Compound; Space group; System; Method; Mean outward NN displacement Δr around the defect [Å]; Maximum change in position of a host atom [Å]
Ga7Te10; R32, rhombohedral; neutral missing Te atom (site 3 of 5), supercell of 34 atoms; PBE; -0.424; 0.566